Simulation summary

* gaseous C7F8⁻, doublet, anion of: octafluorotoluene: ωB97X-D3(BJ) minimum C atomic spin population (Hirshfeld) 0.03, highest Hirshfeld atomic spin density on any C atom 0.36
* gaseous CF2CFCF2, name: pentafluoroallyl radical: ωB97X-D3(BJ) minimum C atomic spin population (Hirshfeld) -0.05, highest Hirshfeld atomic spin density on any C atom 0.39
* gaseous C6F6⁺, doublet, cation of: hexafluorobenzene: ωB97X-D3(BJ) minimum C atomic spin population (Hirshfeld) 0.05, highest Hirshfeld atomic spin density on any C atom 0.28